Relaxed structures from a DFT study of an ordered monolayer of the phosphonic acid C12H11O3P (R-PO(OH)2 → RPO3H* + ½ H2, R = biphenyl-4-yl) on bare Ag(111)

They can include metastable forms, forms that only their symmetry keeps from distorting, and reference structures, such as a clean host or a free molecule. Many lattices were held, and may come from another functional. Learned potentials proposed many of the starting structures, and made any amorphous part.

A slab (24 Ag, 24 C, 20 H, 6 O and 2 P atoms), relaxed in rev-vdW-DF2 with the first 12 atoms held:
76
Lattice="-8.6477 0 0 0 -4.9927 0 0 0 36" pbc="T T F"
Ag -5.765 -3.328 1
Ag -2.882 -3.328 1
Ag 0 -3.328 1
Ag -7.206 -0.832 1
Ag -4.324 -0.832 1
Ag -1.441 -0.832 1
Ag -7.206 -4.161 3.354
Ag -4.324 -4.161 3.354
Ag -1.441 -4.161 3.354
Ag -5.765 -1.664 3.354
Ag -2.883 -1.664 3.354
Ag 0 -1.664 3.354
Ag -7.203 -2.506 5.743
Ag -4.328 -2.513 5.726
Ag -1.441 -2.519 5.72
Ag -8.645 -0.017 5.725
Ag -5.771 -0.01 5.743
Ag -2.884 -0.023 5.72
Ag -2.874 -3.378 8.033
Ag -1.453 -0.882 8.033
Ag -5.775 -3.358 8.077
Ag -8.639 -3.341 8.055
Ag -7.199 -0.862 8.076
Ag -4.335 -0.845 8.054
O -5.525 -3.015 10.254
O -7.448 -0.519 10.254
O -2.95 -3.353 10.358
O -1.375 -0.856 10.358
O -0.342 -3.522 10.466
H -1.325 -3.263 10.539
O -3.983 -1.026 10.465
H -2.999 -0.767 10.538
P -4.195 -2.592 10.832
P -0.13 -0.095 10.832
C -4.261 -2.633 12.627
C -0.063 -0.138 12.626
H -2.935 -4.334 12.822
H -7.359 -3.438 12.755
H -1.391 -1.837 12.817
H -5.611 -0.939 12.75
C -7.931 -4.186 13.314
C -3.54 -3.592 13.349
C -5.039 -1.686 13.312
C -0.786 -1.097 13.346
C -7.905 -4.19 14.708
C -3.587 -3.598 14.743
C -5.066 -1.687 14.706
C -0.74 -1.106 14.741
H -7.312 -3.439 15.237
H -5.66 -0.935 15.232
H -3.017 -4.35 15.297
H -1.312 -1.857 15.292
C -4.337 -2.639 15.438
C -8.636 -0.149 15.438
C -4.348 -2.629 16.927
C -8.631 -0.14 16.927
H -5.669 -4.335 17.104
H -1.302 -3.423 17.091
H -7.317 -1.852 17.113
H -3.022 -0.924 17.1
C -0.725 -4.175 17.635
C -5.088 -3.582 17.643
C -3.607 -1.674 17.64
C -7.899 -1.096 17.647
C -0.741 -4.177 19.031
C -5.095 -3.575 19.038
C -3.602 -1.676 19.036
C -7.902 -1.089 19.043
H -5.685 -4.323 19.573
H -1.333 -3.426 19.559
H -7.32 -1.84 19.582
H -3.012 -0.926 19.569
C -4.35 -2.624 19.738
C -0.003 -0.136 19.738
H -4.352 -2.622 20.831
H -0.01 -0.137 20.831

A slab (24 Ag, 24 C, 20 H, 6 O and 2 P atoms), relaxed in rev-vdW-DF2 with the first 12 atoms held:
76
Lattice="-1.4413 7.4891 0 -5.7651 0 0 0 0 36" pbc="T T F"
Ag -5.765 1.664 1
Ag -2.882 1.664 1
Ag -4.324 4.161 1
Ag -1.441 4.161 1
Ag -5.765 6.657 1
Ag -2.882 6.657 1
Ag -4.324 0.832 3.354
Ag -1.441 0.832 3.354
Ag -5.765 3.329 3.354
Ag -2.883 3.329 3.354
Ag -4.324 5.825 3.354
Ag -1.441 5.825 3.354
Ag -5.757 0.037 5.716
Ag -2.854 0.032 5.716
Ag -4.292 2.512 5.724
Ag -1.417 2.533 5.748
Ag -5.748 5.015 5.702
Ag -2.855 5.024 5.732
Ag -4.298 4.171 8.004
Ag -5.758 6.661 7.968
Ag -5.717 1.673 8.078
Ag -2.841 1.698 8.084
Ag -1.444 4.196 8.084
Ag -2.859 6.685 8.085
O -5.882 7.077 10.117
O -4.448 4.126 10.258
O -1.296 4.33 10.34
O -2.585 1.389 10.397
O -5.892 2.084 10.508
H -1.112 1.759 10.559
H -3.742 5.51 10.556
O -3.414 6.482 10.57
P -3.18 0.04 10.823
P -5.792 3.662 10.837
H -6.966 6.784 12.388
C -3.509 0.041 12.587
C -5.651 3.78 12.627
H -3.605 4.483 12.607
H -1.911 3.107 12.978
H -1.529 0.759 13.097
C -6.193 7.118 13.089
C -4.452 4.186 13.231
C -0.972 3.425 13.437
C -2.502 0.436 13.475
C -6.418 7.105 14.466
C -4.342 4.223 14.618
C -2.738 0.424 14.844
C -0.848 3.446 14.823
H -1.611 6.744 14.849
H -3.414 4.58 15.072
C -3.974 0.011 15.368
H -1.688 3.12 15.439
C -5.413 3.837 15.441
H -1.956 0.764 15.525
H -0.427 0.772 16.742
C -5.623 7.485 16.832
H -3.269 3.041 16.895
C -5.285 3.821 16.913
H -1.512 4.58 17.295
H -3.646 6.725 17.286
C -5.401 0.403 17.396
C -4.091 3.396 17.521
C -6.353 4.202 17.742
C -4.591 7.087 17.7
C -5.585 0.419 18.778
C -3.969 3.348 18.908
C -6.229 4.159 19.13
C -4.775 7.1 19.082
H -0.766 0.779 19.189
H -3.044 2.975 19.353
C -4.551 0.024 19.626
C -5.038 3.73 19.719
H -3.97 6.757 19.735
H -1.296 4.494 19.754
H -4.692 0.04 20.71
H -4.945 3.691 20.807

A slab (24 Ag, 24 C, 20 H, 6 O and 2 P atoms), relaxed in rev-vdW-DF2 with the first 12 atoms held:
76
Lattice="-8.6477 0 0 0 -4.9927 0 0 0 36" pbc="T T F"
Ag -5.765 -3.328 1
Ag -2.882 -3.328 1
Ag 0 -3.328 1
Ag -7.206 -0.832 1
Ag -4.324 -0.832 1
Ag -1.441 -0.832 1
Ag -7.206 -4.161 3.354
Ag -4.324 -4.161 3.354
Ag -1.441 -4.161 3.354
Ag -5.765 -1.664 3.354
Ag -2.883 -1.664 3.354
Ag 0 -1.664 3.354
Ag -2.876 -4.982 5.737
Ag -7.207 -2.495 5.729
Ag -4.309 -2.53 5.737
Ag -1.464 -2.52 5.746
Ag -8.642 -0.018 5.708
Ag -5.767 -0.01 5.716
Ag -0.017 -3.345 8.012
Ag -1.406 -0.853 8.019
Ag -4.374 -0.829 7.972
Ag -5.772 -3.336 8.054
Ag -7.211 -0.841 8.087
Ag -2.903 -3.392 8.259
O -3.784 -1.684 9.939
O -0.004 -3.506 10.286
O -2.864 -4.318 10.422
O -6.926 -0.436 10.433
O -6.149 -3.044 10.549
O -1.311 -1.285 10.512
H -0.998 -2.249 10.569
H -6.366 -2.062 10.62
P -2.832 -0.8 10.754
P -7.361 -4.047 10.905
C -3.165 -1.054 12.505
H -4.476 -4.332 12.597
C -7.546 -3.973 12.691
H -1.943 -2.838 12.724
H -0.222 -0.693 12.737
H -6.285 -2.224 12.977
C -2.587 -2.109 13.227
C -4.023 -0.16 13.16
C -8.381 -4.905 13.325
C -6.941 -2.961 13.45
C -4.259 -0.292 14.528
C -2.825 -2.234 14.597
C -8.583 -4.841 14.702
C -7.169 -2.889 14.824
H -4.918 -4.572 15.03
H -2.351 -3.048 15.152
H -0.58 -0.588 15.184
C -3.643 -1.312 15.27
H -6.699 -2.09 15.403
C -7.974 -3.837 15.471
C -3.818 -1.359 16.749
H -5.093 -3.108 16.771
C -8.16 -3.808 16.948
H -0.827 -2.088 16.95
H -2.565 -4.617 17.082
H -6.879 -0.529 17.294
C -4.61 -2.334 17.372
C -3.194 -0.388 17.549
C -0.324 -2.842 17.56
C -7.522 -4.765 17.753
C -4.802 -2.32 18.755
C -0.506 -2.839 18.945
C -3.365 -0.387 18.934
C -7.692 -4.754 19.138
H -5.442 -3.078 19.214
H -1.151 -2.083 19.397
H -2.866 -4.615 19.533
C -4.179 -1.347 19.539
C -8.511 -3.794 19.737
H -7.184 -0.515 19.745
H -4.328 -1.336 20.622
H -0.001 -3.79 20.821

A slab (24 Ag, 24 C, 20 H, 6 O and 2 P atoms), relaxed in rev-vdW-DF2 with the first 12 atoms held:
76
Lattice="-8.6477 0 0 0 -4.9927 0 0 0 36" pbc="T T F"
Ag -5.765 -3.328 1
Ag -2.882 -3.328 1
Ag 0 -3.328 1
Ag -7.206 -0.832 1
Ag -4.324 -0.832 1
Ag -1.441 -0.832 1
Ag -7.206 -4.161 3.354
Ag -4.324 -4.161 3.354
Ag -1.441 -4.161 3.354
Ag -5.765 -1.664 3.354
Ag -2.883 -1.664 3.354
Ag 0 -1.664 3.354
Ag -7.2 -2.515 5.729
Ag -4.322 -2.513 5.739
Ag -1.44 -2.504 5.734
Ag -8.644 -0.024 5.73
Ag -5.767 -0.002 5.727
Ag -2.873 -0.006 5.732
Ag -8.632 -3.354 8.028
Ag -7.222 -0.863 8.043
Ag -4.314 -0.846 8.013
Ag -5.758 -3.343 8.121
Ag -2.902 -3.334 8.075
Ag -1.43 -0.868 8.09
O -6.869 -1.24 10.214
O -0.02 -3.611 10.275
O -2.565 -3.09 10.293
O -4.338 -0.664 10.253
H -2.708 -0.675 10.571
O -1.711 -0.475 10.556
O -6.066 -3.881 10.74
H -7.062 -3.692 10.689
P -1.407 -3.906 10.843
P -5.73 -0.457 10.856
H -4.187 -2.468 12.176
C -1.306 -3.753 12.632
H -0.036 -1.997 12.564
C -5.605 -0.885 12.595
C -4.773 -1.959 12.948
H -2.528 -0.508 13.035
C -0.565 -2.709 13.207
H -6.969 -4.37 13.357
C -1.957 -4.674 13.463
C -6.335 -0.234 13.6
C -4.702 -2.386 14.27
H -4.043 -3.223 14.494
C -0.5 -2.585 14.595
C -1.865 -4.555 14.848
C -6.252 -0.668 14.923
H -8.564 -1.773 15.034
C -5.455 -1.773 15.291
C -1.147 -3.503 15.437
H -2.373 -0.298 15.478
H -6.828 -0.122 15.674
H -4.161 -4.007 16.233
C -5.405 -2.285 16.686
C -1.058 -3.378 16.917
C -4.676 -3.446 17.013
H -2.265 -1.591 17.048
H -8.549 -0.187 17.142
C -1.683 -2.328 17.604
H -6.62 -0.71 17.554
C -0.357 -4.335 17.662
C -6.067 -1.629 17.742
C -4.583 -3.904 18.324
H -3.987 -4.794 18.54
C -0.256 -4.234 19.049
C -1.612 -2.241 18.994
C -5.994 -2.099 19.052
C -5.244 -3.236 19.355
H -2.128 -1.428 19.51
H -8.34 -4.986 19.605
C -0.888 -3.187 19.721
H -6.517 -1.559 19.845
H -5.173 -3.597 20.384
H -0.823 -3.112 20.81

A slab (28 Ag, 24 C, 20 H, 6 O and 2 P atoms), relaxed in rev-vdW-DF2 with the first 14 atoms held:
80
Lattice="-10.089 -2.4964 0 0 -4.9927 0 0 0 36" pbc="T T F"
Ag -7.206 -5.825 1
Ag -4.324 -5.825 1
Ag -8.648 -3.328 1
Ag -5.765 -3.328 1
Ag -2.882 -3.328 1
Ag 0 -3.328 1
Ag -1.441 -0.832 1
Ag -8.648 -6.657 3.354
Ag -7.206 -4.161 3.354
Ag -4.324 -4.161 3.354
Ag -1.441 -4.161 3.354
Ag -5.765 -1.664 3.354
Ag -2.883 -1.664 3.354
Ag 0 -1.664 3.354
Ag -8.683 -5.002 5.705
Ag -5.803 -5.005 5.715
Ag -2.903 -5.001 5.717
Ag -7.23 -2.511 5.709
Ag -4.346 -2.518 5.746
Ag -0.025 -0.013 5.733
Ag -1.463 -2.517 5.75
Ag -7.238 -5.817 8.012
Ag -4.353 -5.831 8.012
Ag -8.713 -3.377 8.044
Ag -0.044 -3.36 8.122
Ag -5.769 -3.318 8.083
Ag -2.882 -3.32 8.104
Ag -1.457 -0.844 8.094
O -7.15 -3.409 9.945
O -8.533 -6.267 9.989
O -4.591 -5.228 10.196
O -2.809 -3.4 10.543
O -2.162 -0.833 10.722
P -7.644 -2.23 10.811
H -2.45 -1.806 10.756
H -5.786 -5.93 10.943
P -3.342 -4.761 10.971
H -9.52 -4.432 11.077
O -6.453 -6.458 11.507
C -9.374 -3.994 12.066
C -8.508 -2.906 12.234
H -5.24 -3.252 12.63
C -3.8 -4.881 12.703
H -0.57 -2.931 12.977
H -2.5 -1.575 13.099
C -10.011 -4.568 13.162
C -4.845 -4.09 13.212
C -8.299 -2.402 13.526
C -3.31 -0.948 13.477
H -7.615 -6.556 13.679
C -5.406 -4.386 14.453
C -9.817 -4.076 14.468
H -1.356 -3.816 14.542
C -8.942 -2.98 14.617
C -3.892 -1.251 14.702
H -6.211 -3.751 14.831
C -4.97 -5.495 15.204
H -3.535 -2.126 15.244
C -1.224 -3.331 15.511
H -8.736 -2.563 15.605
C -0.413 -2.184 15.639
H -7.555 -5.012 15.982
C -5.645 -5.928 16.449
H -2.513 -4.759 16.469
C -1.885 -3.878 16.61
C -6.995 -5.623 16.696
C -0.292 -1.623 16.925
H -9.768 -3.231 17.082
H -3.914 -1.974 17.245
C -4.969 -1.739 17.389
C -7.649 -6.128 17.821
C -1.749 -3.305 17.877
H -8.701 -5.885 17.982
C -0.95 -2.171 18.026
C -5.625 -2.251 18.506
H -2.268 -3.739 18.736
C -6.972 -1.957 18.725
H -0.834 -1.702 19.007
H -5.08 -2.89 19.206
H -7.493 -2.368 19.593

A slab (28 Ag, 24 C, 20 H, 6 O and 2 P atoms), relaxed in rev-vdW-DF2 with the first 14 atoms held:
80
Lattice="-10.089 -2.4964 0 0 -4.9927 0 0 0 36" pbc="T T F"
Ag -7.206 -5.825 1
Ag -4.324 -5.825 1
Ag -8.648 -3.328 1
Ag -5.765 -3.328 1
Ag -2.882 -3.328 1
Ag 0 -3.328 1
Ag -1.441 -0.832 1
Ag -8.648 -6.657 3.354
Ag -7.206 -4.161 3.354
Ag -4.324 -4.161 3.354
Ag -1.441 -4.161 3.354
Ag -5.765 -1.664 3.354
Ag -2.883 -1.664 3.354
Ag 0 -1.664 3.354
Ag -8.689 -5.015 5.713
Ag -5.774 -5.021 5.71
Ag -7.25 -2.516 5.671
Ag -4.32 -2.49 5.722
Ag -0.038 -0.013 5.734
Ag -2.923 -5.013 5.768
Ag -1.474 -2.52 5.759
Ag -5.828 -3.363 7.923
Ag -7.237 -5.843 8.024
Ag -8.672 -3.338 8.019
Ag -0.024 -3.366 8.1
Ag -2.878 -3.349 8.114
Ag -1.464 -0.871 8.104
Ag -4.33 -5.828 8.191
O -5.344 -2.203 9.9
O -3.632 -4.141 10.173
O -8.448 -3.772 10.266
O -0.104 -3.201 10.482
H -6.966 -4.075 10.715
H -0.532 -4.818 10.78
P -4.824 -3.38 10.753
O -0.803 -0.8 10.769
O -6.029 -4.408 10.934
P -9.688 -4.347 10.971
H -5.923 -6.201 12.31
C -4.429 -2.771 12.398
H -7.936 -2.726 12.609
C -9.275 -4.428 12.717
H -2.864 -4.214 12.778
C -5.166 -1.7 12.924
H -0.383 -3.679 13.155
C -3.424 -3.362 13.177
C -8.377 -3.492 13.253
C -9.799 -5.416 13.559
C -4.875 -6.192 14.19
H -5.414 -5.31 14.549
C -3.147 -2.866 14.451
C -8.051 -3.517 14.603
C -9.465 -5.438 14.911
H -7.362 -2.754 14.971
C -3.845 -1.759 14.97
H -2.381 -3.351 15.061
H -9.891 -6.231 15.529
C -8.608 -4.472 15.476
H -1.36 -1.612 16.048
C -3.463 -1.145 16.262
C -2.119 -1.142 16.678
H -5.465 -5.486 16.789
C -8.352 -4.419 16.94
H -6.866 -2.828 16.852
C -4.409 -5.493 17.078
H -9.774 -5.981 17.458
C -7.449 -3.49 17.495
C -9.052 -5.254 17.832
C -1.734 -0.513 17.863
H -0.684 -0.536 18.167
C -4.024 -4.86 18.259
C -2.684 -4.859 18.656
H -4.778 -4.363 18.872
C -7.279 -3.381 18.874
C -8.873 -5.155 19.21
H -6.589 -2.631 19.268
H -2.384 -4.354 19.578
C -7.992 -4.21 19.742
H -9.437 -5.816 19.873
H -7.863 -4.121 20.823

A slab (28 Ag, 24 C, 20 H, 6 O and 2 P atoms), relaxed in rev-vdW-DF2 with the first 14 atoms held:
80
Lattice="-10.089 -2.4964 0 0 -4.9927 0 0 0 36" pbc="T T F"
Ag -7.206 -5.825 1
Ag -4.324 -5.825 1
Ag -8.648 -3.328 1
Ag -5.765 -3.328 1
Ag -2.882 -3.328 1
Ag 0 -3.328 1
Ag -1.441 -0.832 1
Ag -8.648 -6.657 3.354
Ag -7.206 -4.161 3.354
Ag -4.324 -4.161 3.354
Ag -1.441 -4.161 3.354
Ag -5.765 -1.664 3.354
Ag -2.883 -1.664 3.354
Ag 0 -1.664 3.354
Ag -8.694 -5.018 5.713
Ag -5.779 -5.02 5.712
Ag -7.254 -2.516 5.672
Ag -4.326 -2.492 5.721
Ag -0.043 -0.011 5.735
Ag -2.927 -5.015 5.767
Ag -1.477 -2.521 5.761
Ag -5.835 -3.364 7.928
Ag -7.247 -5.844 8.025
Ag -8.682 -3.338 8.015
Ag -0.033 -3.365 8.117
Ag -2.882 -3.344 8.108
Ag -1.469 -0.868 8.108
Ag -4.336 -5.822 8.186
O -5.363 -2.165 9.895
O -3.634 -4.09 10.159
O -8.424 -3.796 10.241
O -0.075 -3.213 10.531
H -6.943 -4.047 10.73
H -0.498 -4.825 10.81
P -4.812 -3.32 10.76
O -0.767 -0.808 10.798
P -9.65 -4.352 10.987
O -6.008 -4.34 11.007
H -5.888 -6.151 12.362
C -4.347 -2.678 12.373
H -7.924 -2.619 12.487
C -9.169 -4.377 12.72
H -2.716 -4.066 12.665
C -5.078 -1.618 12.931
C -3.274 -3.226 13.09
C -8.289 -3.384 13.177
H -0.166 -3.668 13.278
C -9.598 -5.36 13.62
C -4.719 -6.081 14.168
C -2.929 -2.702 14.334
C -7.884 -3.353 14.504
H -5.256 -5.207 14.55
H -7.219 -2.545 14.814
H -2.11 -3.152 14.901
C -3.623 -1.607 14.882
C -9.184 -5.327 14.951
C -8.338 -4.307 15.433
H -9.533 -6.118 15.618
H -1.071 -1.301 15.72
C -3.168 -0.973 16.138
C -1.795 -0.889 16.428
H -6.418 -2.704 16.593
H -5.15 -5.449 16.854
C -7.983 -4.193 16.871
C -4.075 -5.396 17.049
C -6.999 -3.286 17.313
H -9.455 -5.634 17.558
C -1.342 -5.253 17.588
H -0.269 -0.22 17.794
C -8.664 -4.941 17.85
C -3.621 -4.764 18.207
C -2.254 -4.687 18.481
C -6.736 -3.109 18.669
H -4.344 -4.33 18.9
H -5.982 -2.379 18.976
C -8.383 -4.785 19.206
H -1.902 -4.185 19.386
C -7.425 -3.859 19.626
H -8.929 -5.383 19.94
H -7.217 -3.723 20.69

A slab (28 Ag, 24 C, 20 H, 6 O and 2 P atoms), relaxed in rev-vdW-DF2 with the first 14 atoms held:
80
Lattice="-10.089 -2.4964 0 0 -4.9927 0 0 0 36" pbc="T T F"
Ag -7.206 -5.825 1
Ag -4.324 -5.825 1
Ag -8.648 -3.328 1
Ag -5.765 -3.328 1
Ag -2.882 -3.328 1
Ag 0 -3.328 1
Ag -1.441 -0.832 1
Ag -8.648 -6.657 3.354
Ag -7.206 -4.161 3.354
Ag -4.324 -4.161 3.354
Ag -1.441 -4.161 3.354
Ag -5.765 -1.664 3.354
Ag -2.883 -1.664 3.354
Ag 0 -1.664 3.354
Ag -8.69 -4.996 5.737
Ag -5.787 -5.007 5.706
Ag -2.894 -5.002 5.698
Ag -7.247 -2.531 5.728
Ag -4.348 -2.51 5.722
Ag -1.468 -2.518 5.741
Ag -0.011 -0.009 5.752
Ag -4.342 -5.859 8.032
Ag -7.207 -5.834 7.977
Ag -8.691 -3.372 8.134
Ag -5.798 -3.336 8.069
Ag -2.916 -3.333 8.075
Ag -0.081 -3.343 8.098
Ag -1.474 -0.86 8.069
O -3.285 -4.762 9.991
O -7.548 -5.808 10.22
O -10.07 -5.943 10.345
O -8.657 -3.12 10.375
O -5.363 -3.36 10.523
P -8.809 -6.662 10.801
H -6.673 -5.777 10.76
H -5.184 -2.425 10.871
P -4.373 -4.542 11.047
O -5.242 -5.765 11.321
H -2.218 -2.662 11.408
C -2.68 -2.843 12.384
C -3.68 -3.816 12.531
C -8.537 -6.472 12.566
H -9.752 -4.704 12.657
H -7.186 -3.161 12.741
C -9.087 -5.362 13.217
C -7.614 -2.289 13.244
H -1.484 -1.358 13.339
C -2.252 -2.117 13.489
C -4.225 -4.058 13.8
H -5.012 -4.811 13.92
C -8.718 -5.061 14.524
C -7.233 -1.972 14.546
H -1.235 -5.059 14.797
C -2.765 -2.358 14.777
C -3.763 -3.345 14.906
H -9.12 -4.162 14.998
H -6.518 -2.616 15.066
C -7.758 -5.835 15.2
C -1.41 -0.488 15.79
H -4.201 -3.566 15.882
C -2.216 -1.633 15.95
H -5.258 -6.179 16.238
C -7.265 -5.409 16.529
H -0.191 -3.974 16.72
C -5.934 -5.649 16.916
C -0.824 -4.848 16.884
H -9.132 -4.491 17.142
C -2.431 -2.096 17.262
C -8.093 -4.693 17.412
H -3.032 -2.991 17.435
C -5.449 -5.183 18.139
C -1.046 -0.332 18.178
H -4.407 -5.371 18.409
C -1.856 -1.454 18.36
C -7.61 -4.23 18.635
H -0.587 -4.823 19.034
C -6.284 -4.47 19.003
H -8.274 -3.672 19.299
H -2.029 -1.85 19.365
H -5.9 -4.097 19.955

A slab (16 Ag, 12 C, 10 H, 3 O and 1 P atoms), relaxed in rev-vdW-DF2 with the first 8 atoms held:
42
Lattice="-5.7651 0 0 0 -4.9927 0 0 0 36" pbc="T T F"
Ag -2.882 -3.328 1
Ag 0 -3.328 1
Ag -4.324 -0.832 1
Ag -1.441 -0.832 1
Ag -4.324 -4.161 3.354
Ag -1.441 -4.161 3.354
Ag -2.883 -1.664 3.354
Ag 0 -1.664 3.354
Ag -2.884 -4.98 5.7
Ag 0 -4.97 5.725
Ag -4.327 -2.489 5.729
Ag -1.451 -2.496 5.744
Ag -4.321 -0.858 8.005
Ag -1.429 -0.823 8.041
Ag -2.87 -3.317 8.082
Ag -0.031 -3.304 8.097
O -3.519 -4.813 9.929
O -5.394 -3.08 10.413
P -4.615 -4.312 10.888
H -5.418 -1.446 10.891
O -5.672 -0.495 11.122
H -2.143 -0.236 12.107
C -3.824 -3.903 12.447
C -2.6 -4.501 12.781
H -5.318 -2.459 13.069
C -4.366 -2.94 13.31
C -1.933 -4.132 13.946
H -0.972 -4.606 14.151
C -3.692 -2.576 14.471
C -2.453 -3.154 14.818
H -4.15 -1.824 15.114
H -0.181 -4.261 15.906
C -1.719 -2.732 16.039
C -0.553 -3.4 16.461
H -3.035 -1.068 16.524
C -2.153 -1.639 16.818
C -5.614 -2.992 17.594
H -4.705 -3.527 17.883
C -1.46 -1.241 17.96
C -0.299 -1.911 18.353
H -1.817 -0.381 18.532
H -5.511 -1.589 19.239

A slab (16 Ag, 12 C, 10 H, 3 O and 1 P atoms), relaxed in rev-vdW-DF2 with the first 8 atoms held:
42
Lattice="-5.7651 0 0 0 -4.9927 0 0 0 36" pbc="T T F"
Ag -2.882 -3.328 1
Ag 0 -3.328 1
Ag -4.324 -0.832 1
Ag -1.441 -0.832 1
Ag -4.324 -4.161 3.354
Ag -1.441 -4.161 3.354
Ag -2.883 -1.664 3.354
Ag 0 -1.664 3.354
Ag -5.754 -4.989 5.744
Ag -2.876 -4.984 5.729
Ag -4.321 -2.481 5.701
Ag -1.439 -2.472 5.725
Ag -2.879 -3.35 8.006
Ag -0.009 -3.316 8.046
Ag -4.333 -0.815 8.079
Ag -1.407 -0.803 8.097
O -3.693 -2.308 9.93
O -1.814 -0.579 10.413
H -1.796 -3.937 10.896
P -2.597 -1.808 10.889
O -1.542 -2.986 11.125
H -5.088 -2.686 12.105
C -3.383 -1.393 12.45
C -4.617 -1.971 12.783
H -1.863 -4.971 13.077
C -2.822 -0.444 13.317
C -5.273 -1.6 13.952
H -0.478 -2.057 14.157
C -3.487 -0.078 14.484
C -4.734 -0.637 14.83
H -3.013 -4.332 15.132
H -1.23 -1.741 15.941
C -5.454 -0.215 16.06
H -4.129 -3.547 16.531
C -0.85 -0.882 16.495
C -5.007 -4.118 16.837
C -1.535 -0.48 17.64
H -2.44 -1.016 17.941
C -5.681 -3.727 17.992
C -1.071 -4.398 18.401
H -5.312 -2.872 18.565
H -1.607 -4.082 19.299

A slab (16 Ag, 12 C, 10 H, 3 O and 1 P atoms), relaxed in rev-vdW-DF2 with the first 8 atoms held:
42
Lattice="2.8826 4.9927 0 -2.8826 4.9927 0 0 0 36" pbc="T T F"
Ag 0 1.664 1
Ag -1.441 4.161 1
Ag 1.441 4.161 1
Ag 0 6.657 1
Ag 0 3.329 3.354
Ag -1.441 5.825 3.354
Ag 1.441 5.825 3.354
Ag 0 8.321 3.354
Ag 1.439 2.502 5.707
Ag 0.006 4.989 5.699
Ag 2.873 4.989 5.685
Ag 1.44 7.485 5.693
Ag -0.032 1.68 8.011
Ag -1.441 4.126 7.984
Ag 0.007 6.662 8.028
Ag 1.414 4.147 8.098
O -1.913 5.542 9.844
O 1.59 4.379 10.453
P 0.089 9.815 10.886
O -1.981 3.49 11.335
H -1.005 3.61 11.341
H -0.886 6.712 11.94
C 0.019 0.909 12.328
C -1.758 6.726 12.598
H 0.907 5.34 12.951
C 1.774 5.972 13.158
C 1.09 2.617 13.673
H -0.937 8.267 13.849
C 1.742 6.868 14.226
C -0.05 2.723 14.488
H 0.858 6.905 14.869
H -2.099 4.41 15.039
C -0.113 3.731 15.571
C -1.263 4.52 15.737
H 1.876 3.336 16.329
C 0.974 3.942 16.438
C -1.331 5.482 16.745
H -2.227 6.098 16.841
C 0.902 4.896 17.454
C -0.251 5.671 17.611
H 1.751 5.033 18.128
H -0.305 6.425 18.401

A slab (16 Ag, 12 C, 10 H, 3 O and 1 P atoms), relaxed in rev-vdW-DF2 with the first 8 atoms held:
42
Lattice="-5.7651 0 0 0 -4.9927 0 0 0 36" pbc="T T F"
Ag -2.882 -3.328 1
Ag 0 -3.328 1
Ag -4.324 -0.832 1
Ag -1.441 -0.832 1
Ag -4.324 -4.161 3.354
Ag -1.441 -4.161 3.354
Ag -2.883 -1.664 3.354
Ag 0 -1.664 3.354
Ag -5.761 -4.976 5.732
Ag -2.871 -4.976 5.735
Ag -4.32 -2.467 5.714
Ag -1.444 -2.476 5.716
Ag -5.76 -3.299 8.046
Ag -2.887 -3.311 8.024
Ag -4.32 -0.803 8.078
Ag -1.402 -0.792 8.059
O -3.26 -3.081 10.276
O -1.328 -1.338 10.26
H -3.469 -4.694 10.714
O -3.775 -0.668 10.72
P -2.641 -1.8 10.87
H -0.449 -2.998 12.278
C -2.419 -2.161 12.613
C -1.253 -2.839 13.003
H -4.357 -1.43 13.245
C -3.452 -1.969 13.541
C -1.138 -3.342 14.297
H -0.244 -3.904 14.581
C -3.334 -2.486 14.829
C -2.187 -3.196 15.222
H -4.143 -2.337 15.549
H -4.039 -4.772 16.398
C -2.102 -3.829 16.557
C -3.155 -4.632 17.025
H -0.147 -3.033 17.028
C -0.963 -3.68 17.364
C -3.062 -0.295 18.253
C -0.876 -4.322 18.6
H -3.879 -0.941 18.585
C -1.921 -0.143 19.045
H -5.749 -4.187 19.216
H -1.845 -0.662 20.003
